The etch step *Ir + *OH + HCl(g) → *Ir-Cl + H2O(g) (HCl turning OH into H2O; once the site has reacted with 1 HCl) on Ir(111), with a quarter layer of O in fcc hollows (2×2) (1.02 nm² cell) was studied in r²SCAN+rVV10, where its Ir-Cl distance of the newly formed bond in the product equals 2.30 Å.